According to r2SCAN, PaSnN (#129) has a magnetization of 0.15 T and a spin polarization at the Fermi level of 77 %.
At the r2SCAN level, Sc₃AgGa₅ (#189) shows a ρλ along the worst axis of 22.3 ×10⁻¹⁶ Ω m².
At the r2SCAN level, BaAu₆Si₂ (#123) shows an occupation n_5p per Ba atom of 6.0, a centre of gravity of the occupied Ba 5p states with respect to the Fermi energy of -13.32 eV, an occupation n_5d per Au atom of 9.7, a centre of gravity of the occupied Au 5d states with respect to the Fermi energy of -4.68 eV, an occupation n_3p per Si atom of 3.2 and a centre of gravity of the occupied Si 3p states with respect to the Fermi energy of -3.74 eV.
At the r2SCAN level, PdPt₂Cu₉ (#123) shows a D(EF) of 0.38 per eV per atom.
According to r2SCAN, YNiPdGe₂ (#119) has a D(EF) of 0.58 per eV per atom.
At the r2SCAN level, Ag₂Zn₄Al₃ (#12) shows a Zn–Zn nearest-neighbor distance of 2.53 Å, a closest Zn–Al contact distance of 2.61 Å and a closest Ag–Zn contact distance of 2.75 Å.
At the r2SCAN level, AuCrS₂ (#160) shows an enthalpy of formation of -0.58 eV per atom.
According to r2SCAN, Y₂Pt₃AuSn₄ (#115) has an occupation n_5s per Sn atom of 1.4, a centre of gravity of the occupied Sn 5s states with respect to the Fermi energy of -8.25 eV, an occupation n_5p per Sn atom of 2.9 and a centre of gravity of the occupied Sn 5p states with respect to the Fermi energy of -3.72 eV.
At the r2SCAN level, Y₂BC₂ (#139) shows an average Y Bader charge of 1.78 e, an average B Bader charge of 1.42 e and an average C Bader charge of -2.49 e.
At the r2SCAN+U level, Ba₃Bi₂FeO₉ (#164) shows a D(EF) of 0.077 per eV per atom.
At the r2SCAN+rVV10 level, C₁₀H₁₆FeN₆O₂ (#9) shows an enthalpy of formation of -0.08 eV per atom.
According to r2SCAN + spin-orbit coupling, β-Sr₂SiO₄ has a magnitude of the valence-band spin splitting of 0.00 meV, a k-linear spin-splitting coefficient of the valence band of 0.00 eV Å, a spin-splitting energy ΔE (CB) of 0.00 meV and a k-linear conduction-band spin-splitting coefficient of 0.00 eV Å.
At the r2SCAN level, AgPaS₃ (#26) shows a real dielectric function ε1(633 nm) of 6.5 and an imaginary part of the dielectric function at 633 nm of 11.
At the r2SCAN level, Ti₁₂RhIn₃ (#123) shows a magnetization of 0.58 T and a spin polarization at the Fermi level of 33 %.
At the r2SCAN level, Y₄ZnSe₃ (#221) shows an absorptive part of the interband relative permittivity at 3 eV of 5.9 and an absorptive part of the interband relative permittivity at 5 eV of 6.8.
At the r2SCAN level, Sr₃ScSn₂O₉ (#164) shows a DOS at EF with SOC of 0.34 per eV per atom.
At the r2SCAN+rVV10 shifted to the HSE06 gap level, Ruddlesden-Popper Ba₃Zr₂S₇ (#139) shows a no(589 nm) of 3.09 and a real part of the refractive index for E ∥ c at 589 nm of 3.02.
At the r2SCAN level, Sr₂CaSbO₆ (#14) shows a plasma frequency ωp of 0.62 eV, an rms electron group velocity at EF of 0.76 ×10⁵ m/s, a product of resistivity and mean free path of 105 ×10⁻¹⁶ Ω m², a lowest plasma frequency ωp of 0.48 eV, a largest principal value of ωp of 0.73 eV and a ρ0λ along the best axis of 79.7 ×10⁻¹⁶ Ω m².
According to r2SCAN, NbFeB₃ (#63) has a D(EF) of 0.30 per eV per atom.
According to r2SCAN, BaPd₄In₆ (#187) has an incompressibility of 86 GPa.
According to r2SCAN, SrRuIrB₂ (#119) has a Sr-4d N(EF) per eV per Sr atom of 0.28, a Ru-4d N(EF) per eV per Ru atom of 0.46, an Ir-5d N(EF) per eV per Ir atom of 0.28 and a B-2p N(EF) per eV per B atom of 0.18.
According to r2SCAN, Sc₂Mg₃Al₃ (#6) has an absorptive part of the interband relative permittivity at 0.5 eV of 52, an absorptive part of the interband relative permittivity at 0.75 eV of 35, an absorptive part of the interband relative permittivity at 1 eV of 35, an absorptive part of the interband relative permittivity at 1.25 eV of 32, an absorptive part of the interband relative permittivity at 1.5 eV of 29 and an absorptive part of the interband relative permittivity at 2 eV of 21.
At the r2SCAN+rVV10 level, LaPTe (#62) shows an absorptive part of the interband relative permittivity at 3 eV of 13 and an absorptive part of the interband relative permittivity at 5 eV of 11.
According to r2SCAN, KSr₃RhO₆ (#167) has an enthalpy of formation of -2.20 eV per atom.